Simulation summary

* MoSnSe₄ (space group P6̄m2): RPBE (remark: doubtful: it includes the strain energy of another functional's geometry) E_form -0.17 eV atom⁻¹
* ordered CrSe₀.₅Te₀.₅ (space group P3m1): MACE-MPA-0 (machine-learned potential) (remark: not the ground state) E_form -0.15 eV atom⁻¹
* PtPdGeSi (space group Pmn2₁): DFT-PBEsol (remark: doubtful: it includes the strain energy of another functional's geometry) E_form -0.59 eV atom⁻¹
* delta′-NbN (space group P6₃/mmc), P63/mmc starting geometry: DFT-PBEsol E_form -1.36 eV atom⁻¹; vs experiment: NbN (phase not stated): formation enthalpy -236.4 kJ/mol, or -1.225 eV/atom (298.15 K)
* Al₂Ga (space group P3̄m1): DFT-PBEsol E_form 0.00 eV atom⁻¹
* Hg5S3Se2 (space group I-4m2): PET-OMAD-S (machine-learned potential) E_form -0.19 eV atom⁻¹
* SnTe (space group P6₃/mmc): SevenNet-l3i5 (machine-learned potential) (remark: doubtful: it includes the strain energy of another functional's geometry) E_form -0.24 eV atom⁻¹; vs experiment: SnTe (Fm-3m): formation enthalpy -60.7 kJ/mol (298 K)
* ordered Cd₀.₅Hg₀.₅Te (space group Cm), ordering with Cm symmetry, 39% of pairs unlike: DFT-PBE (remark: doubtful: it includes the strain energy of another functional's geometry) E_form -0.29 eV atom⁻¹
* Sn₅C₃ (space group Cm): DFT-r2SCAN E_form 0.91 eV atom⁻¹
* In₃Au (space group Immm): MACE-MPA-0 (machine-learned potential) E_form -0.07 eV atom⁻¹
* HfCoNiSi2 (space group Cmme): MACE-MPA-0 (machine-learned potential) E_form -0.76 eV atom⁻¹
* FeMnNb₂ (space group P4/mmm): DFT-PBE E_form -0.10 eV atom⁻¹